DFT results

LiFe(SO4)F [P1] by r2SCAN+U → G 32 GPa, Young's modulus of elasticity 85 GPa
RhPd2 [P4/nmm] by DFT-r2SCAN → enthalpy of formation 0.01 eV per atom
NbFe2Au7 [P4/mmm] by DFT-r2SCAN → volume per atom 16.6 Å³ per atom
Ga2RuO7 [P-1] by r2SCAN+rVV10 → mass per unit volume 4.74 g/cm^3, decomposition energy ΔE_d (compound minus competing phases) 75 meV per atom, energy of cohesion 4.66 eV per atom
ScW [Fd-3m] by DFT-r2SCAN → volume per atom 18.2 Å³ per atom
PdGa2O5 [C2/m] by PET-MAD, harmonic, on a structure that the potential relaxed and DFT didn't → lowest Γ-point optical phonon frequency from a machine-learned potential (negative if imaginary) 96 cm-1, MLIP highest zone-center phonon frequency without the non-analytical correction 752 cm-1, lowest vibrational wavenumber among modes that double the unit cell (machine-learned force field, negative when imaginary) 34 cm-1, most negative phonon frequency (MLIP, 0 if no imaginary modes) 0 cm-1, phonon ω_max (MLIP) 759 cm-1, ⟨ω_ph⟩ (ML potential) 389 cm-1
Be2(NO3)3F [C2] by r2SCAN+rVV10 → magnetic moment per atom 0.00 μB per atom
HfCr6Te [P4/mmm] by r2SCAN+rVV10 → mass per unit volume 8.30 g/cm^3, decomposition energy ΔE_d (compound minus competing phases) 366 meV per atom, energy of cohesion 3.80 eV per atom, DOS(E_F) 0.53 per eV per atom
RbLi(NO3)2 [P-4m2] by DFT-r2SCAN → enthalpy of formation -0.97 eV per atom
Cu7MgRh6O14 [P-1] by DFT-r2SCAN → theoretical lowest direct bandgap 0.58 eV, theoretical band gap with SOC 0.48 eV
CaCo3Cu5 [P3m1] by PET-OMat, harmonic, on a structure that the potential relaxed and DFT didn't → lowest Γ-point optical phonon frequency from a machine-learned potential (negative if imaginary) 17 cm-1, MLIP highest zone-center phonon frequency without the non-analytical correction 284 cm-1, lowest vibrational wavenumber among modes that double the unit cell (machine-learned force field, negative when imaginary) 8 cm-1, most negative phonon frequency (MLIP, 0 if no imaginary modes) 0 cm-1, phonon ω_max (MLIP) 284 cm-1, ⟨ω_ph⟩ (ML potential) 164 cm-1
Mn2Cu3Ga [R-3m], (01-12)-oriented surface by DFT-r2SCAN → surface energy per unit area 1.90 J m⁻²
Zr8CoNi5Pd3Pb8 [R3m], (11-23) surface by DFT-PBEsol → surface energy per unit area 1.78 J m⁻²
Fe7Co8Sn [Pm-3m], double counting: fixed, bands: r2scan, kelvin: 600 by r2SCAN+DMFT at 600 K with a fixed double counting, paramagnetic → energy gap from paramagnetic DMFT 0.0 eV, maximum single-axis long-lived local moment of the paramagnetic phase from DMFT 2.48 μB, largest instantaneous local magnetic moment along one axis from DMFT 2.71 μB
Ta2WNi9 [I4/mmm], (116)-oriented surface, treated as non-magnetic by DFT-r2SCAN → surface energy per unit area 2.58 J m⁻²
Ag5SbPON [P-1] by r2SCAN+rVV10 → volume per atom 17.6 Å³ per atom